Simulation summary

Cs2Rb2HgSb2 in R-3m; r²SCAN+rVV10; EFG V_zz (Hg): -64.7 ×10²¹ V/m²; EFG asymmetry parameter η at the Hg site: 0.00; Hg quadrupolar coupling constant C_Q (absolute value): 605 MHz; max. NQR freq. (Hg): 303 MHz
LaIr in Cmcm; DFT-r2SCAN; EFG V_zz (Ir): 18.7 ×10²¹ V/m²; EFG asymmetry parameter η at the Ir site: 0.17
orthorhombic AuGe₂ in No. 58; DFT-r2SCAN; EFG V_zz (Au): 20.4 ×10²¹ V/m²; EFG asymmetry parameter η at the Au site: 0.56; Au quadrupolar coupling constant C_Q (absolute value): 269 MHz; max. NQR freq. (Au): 142 MHz
Hf4NiIr in I422; DFT-r2SCAN; EFG V_zz (Hf): -19.7 ×10²¹ V/m²; Hf quadrupolar coupling constant C_Q (absolute value): 1605 MHz; max. NQR freq. (Hf): 309 MHz; EFG V_zz (Ir): -11.8 ×10²¹ V/m²